Task: estimate the r2SCAN meta-GGA result for an O atom (bonded to 1 In, 1 Ga and 2 Zn; 3.46 Å from the defect) at an O vacancy (charge 0; the missing O was bonded to 1 Ga and 3 Zn; nearest metals Zn at 1.7 Å, Zn at 1.8 Å, Ga at 1.8 Å, Zn at 2.6 Å and In at 3.4 Å) in glassy InGaZnO4 (remark: such values missed their lab check; a learned potential made the glass).
Answer: NQCC C_Q for ¹⁷O 1.90 MHz and quadrupole asymmetry parameter η 0.80